Simulation summary

With DFT-PBE, we obtain for 2H-gallium monophosphide (-1.5% equibiaxial strain in (0001)) a lattice strain perpendicular to the (0001) planes of 0.535 %.

With DFT-PBEsol, we obtain for rhombohedral AlInO$_{3}$ in R3c (-1.6% equibiaxial strain in (0001)) a lattice strain perpendicular to the (0001) planes of 1.217 %.

Calculations on α-sodium aluminum dioxide in R$\bar{3}$m (-2.4% equibiaxial strain in (0001)) with DFT-PBE yield a lattice strain perpendicular to the (0001) planes of 0.728 %.

Calculations on rhombohedral CdMg$_{2}$Se$_{8}$Zn$_{5}$ in R3m (-1% equibiaxial strain in (0001)) with DFT-PBE yield a lattice strain perpendicular to the (0001) planes of 0.675 %.

Calculations on rhombohedral AlO$_{3}$V in R32 (+0.5% equibiaxial strain in (0001)) with DFT-PBEsol yield a lattice strain perpendicular to the (0001) planes of -0.428 %.

With PBE+D3(BJ), we obtain for trigonal HfSe$_{8}$Zr$_{3}$ in P$\bar{3}$m1 (+0.8% equibiaxial strain in (0001)) a lattice strain perpendicular to the (0001) planes of -0.318 %.

With DFT-PBEsol, we obtain for hcp Ru in P63/mmc (+1% biaxial strain in the (0001) plane) a lattice strain perpendicular to the (0001) planes of -0.554 %.

Calculations on CuPt-type AlInP$_{2}$ (-4.5% equibiaxial strain in (0001)) with DFT-PBE yield a lattice strain perpendicular to the (0001) planes of 2.569 %.

Calculations on trigonal HgS$_{4}$Zn$_{3}$ in P3m1 (-0.75% equibiaxial strain in (0001)) with DFT-PBE yield a lattice strain perpendicular to the (0001) planes of 0.479 %.

Calculations on CdI2-type iron dichloride (-1% equibiaxial strain in (0001)) with rev-vdW-DF2 yield a lattice strain perpendicular to the (0001) planes of 0.709 %.

With DFT-PBE, we obtain for hcp metallic silver in P6$_{3}$/mmc (-1.5% equibiaxial strain in (0001)) a lattice strain perpendicular to the (0001) planes of 1.262 %.

With DFT-r2SCAN, we obtain for WMo3N4 in P63mc (+1% biaxial strain in the (0001) plane) a lattice strain perpendicular to the (0001) planes of -0.640 %.

With PBE+D3(BJ), we obtain for rhombohedral NbPS$_{2}$Sc in R3m (-1.5% equibiaxial strain in (0001)) a lattice strain perpendicular to the (0001) planes of 0.913 %.

Calculations on rhombohedral CdS$_{5}$Zn$_{4}$ in R3m (+2.4% equibiaxial strain in (0001)) with DFT-PBEsol yield a lattice strain perpendicular to the (0001) planes of -1.585 %.

With DFT-PBE, we obtain for Cu2InGaO4 in P-3m1 (+2.4% biaxial strain in the (0001) plane) a lattice strain perpendicular to the (0001) planes of -1.239 %.

With DFT-PBE, we obtain for hexagonal IrMn$_{6}$Pt in P$\bar{6}$m2 (+0.5% equibiaxial strain in (0001)) a lattice strain perpendicular to the (0001) planes of -0.294 %.

With DFT-PBEsol, we obtain for AgAlPt3O8 in R3m (+1% biaxial strain in the (0001) plane) a lattice strain perpendicular to the (0001) planes of -1.084 %.

With DFT-PBEsol, we obtain for trigonal AsIn$_{3}$Sb$_{2}$ in P3m1 (+1.5% equibiaxial strain in (0001)) a lattice strain perpendicular to the (0001) planes of -0.938 %.

Calculations on GaAlN2 in P3m1 (-2% biaxial strain in the (0001) plane) with DFT-PBEsol yield a lattice strain perpendicular to the (0001) planes of 1.016 %.

Calculations on ScCu2GaO4 in P-3m1 (+1.5% biaxial strain in the (0001) plane) with DFT-PBE yield a lattice strain perpendicular to the (0001) planes of -0.712 %.

With DFT-PBEsol, we obtain for rhombohedral Al$_{4}$Nb$_{3}$Ru$_{8}$Ti in R$\bar{3}$m (-1.2% equibiaxial strain in (0001)) a lattice strain perpendicular to the (0001) planes of 1.065 %.

With DFT (LDA), we obtain for rhombohedral GeSi$_{7}$ in R3m (-2% equibiaxial strain in (0001)) a lattice strain perpendicular to the (0001) planes of 0.925 %.

Calculations on trigonal S$_{2}$SeSn$_{2}$Te in P3m1 (-1% equibiaxial strain in (0001)) with PBE+D3(BJ) yield a lattice strain perpendicular to the (0001) planes of 0.859 %.

Calculations on AlCu in R-3m (-1% biaxial strain in the (0001) plane) with DFT-PBEsol yield a lattice strain perpendicular to the (0001) planes of 0.466 %.